HSE06 run on 4H-SiC, Ti_i center, 4H, Q = +2, 2 unpaired e⁻ (remark: from a small supercell, whose images affect the defect strongly) finished: distance from Ti to C (the 3 nearest C) = 2.08 Å, stretching force constant between Ti and C (the 3 nearest C) = 10.5 eV/Å², distance from Ti to Si (the 3 nearest Si) = 2.21 Å, stretching force constant between Ti and Si (the 3 nearest Si) = 15.4 eV/Å², distance from Ti to C (the 4th to 6th nearest C) = 2.34 Å, stretching force constant between Ti and C (the 4th to 6th nearest C) = 3.2 eV/Å²